First-principles data

mBJ predicts that Na5HCl4 (C2/m) has a calculated band gap of 7.23 eV.